DFT results

Compound	Space group	System	Theory	Electron affinity χ [eV]
InAs	-	(110)-cut slab, about 13 Å thick, with P for the outermost As	GGA-PBE	4.5
tetragonal CdTeMoO6	P-421m, #113	2D slab, 1 layer	HSE06@PBE	4.3